According to DFT-HSE06, the vacancy-magnesium pair (V_O–Mg_Hf) in monoclinic HfO2 in P21/c, monoclinic (charge -1, spin 1/2, on the O site with 3 Hf at a mean 2.08 Å, about C1 symmetry, nucleus: O with 2 Hf at 1.98 to 2.07 Å and 1 Mg at 2.03 Å, 3.94 Å from the atom with the most spin) has a ¹⁷O A_iso of -8.67 MHz, a ¹⁷O anisotropic HFCC A_aniso (A∥ = A_iso + 2A_aniso) of -1.10 MHz, a ¹⁷O NQCC of 0.59 MHz, a ηQ of 0.85, a Voronoi atomic spin population ρ of 0.020 electrons and a Ns↑ − Ns↓ in the atom's PAW sphere of 0.001 electrons.
According to PBEsol on HSE06 geometries, the germanium-carbon pair (Ge_Si–C_Si) in α-quartz SiO2 in P3221, trigonal (charge -1, spin 1/2, about C1 symmetry, nucleus: O with 1 Si at 1.60 Å and 1 Ge at 1.90 Å, 1.9 Å from the atom with the most spin) (remark: this charge is never the stable one) has a ¹⁷O A_iso of -106 MHz, a ¹⁷O anisotropic HFCC A_aniso (A∥ = A_iso + 2A_aniso) of -28.7 MHz and a Voronoi atomic spin population ρ of 0.180 electrons.